compound & case & theory & remark & C_Q (e²qQ/h) of ⁷¹Ga [MHz] & asymmetry parameter η of the electric field gradient tensor \\
\hline
amorphous InGaZnO4 (cooled at 3 K/ps) & Ga atom (bonded to 4 O; 3.69 Å from the defect) at an O vacancy (charge 0; the missing O was bonded to 1 In, 1 Ga and 2 Zn; nearest metals Ga at 1.7 Å, Zn at 1.7 Å, In at 2.6 Å, Zn at 2.8 Å and Ga at 3.7 Å) & DFT-r2SCAN & such values missed their lab check; a learned potential made the glass & 5.4 & 0.62 \\